Computed values

| Crystal | Space group | experiment | Functional | Result |
|---|---|---|---|---|
| Bi1 Mg2 Pd8 | Immm | - | DFT-r2SCAN | permittivity at 633 nm (ε1) -7.6; permittivity at 633 nm (ε2) 16 |
| Ca1 Cr1 O3 | Pnma | bulk modulus 189 GPa (perovskite, 298 K, high-pressure x-ray diffraction) | r²SCAN+U | gap slope with pressure -1.1 meV/GPa; calculated gap slope with log volume 0.22 eV; calculated least direct gap slope with log volume -0.08 eV; log moment slope with log volume 0.56; hydrostatic bulk modulus 194 GPa |
| F6 Np1 Rb1 Tl1 | P3̄1c | - | r²SCAN shifted to the HSE06 gap | refractive index at long wavelengths 1.53; electronic permittivity 2.36; refractive index at 589 nm 1.55; birefringence at long wavelengths 0.015; birefringence at 589 nm 0.014; Abbe number 57 |
| Li1 S2 Sb1 | C2/c | - | DFT-r2SCAN | elastic constant (C11) 45.8 GPa; elastic constant (C12) 19.2 GPa; elastic constant (C13) 33.8 GPa; elastic constant (C22) 39.9 GPa; elastic constant (C23) 9.6 GPa; elastic constant (C33) 84.9 GPa |
| Rb2CuClF3 | Aea2 | - | r²SCAN+U | net magnetic moment 0.1 μB per atom |
| In5 La6 Sb1 | Immm | - | DFT-r2SCAN | shear modulus 22.0 GPa; Young's modulus 57.6 GPa; Poisson ratio 0.31; density 6.90 g/cm³; hydrostatic bulk modulus 49.0 GPa; universal anisotropy index 1.4 |
| CuC₄N₁₀H₁₀Br₂ | P1̄ | - | r²SCAN+rVV10 | hole mass (at 2° from [1−10]) 3.9 m_e; hole mass (at 3° from c) 26 m_e |
| Au2 Sr1 Zn9 | I4₁/amd | - | DFT-r2SCAN | mean Bader charge (Sr) 1.37 e; mean Bader charge (Au) -1.07 e; mean Bader charge (Zn) 0.09 e |